First-principles data

Compound, Space group, Method, Remark, "E_mix (ref. BC₂N and BC₂P, both Pmm2) [meV per atom]"
B₃C₆PN₂, P1, HSE03, doubtful: it includes the strain energy of another functional's geometry, 119.7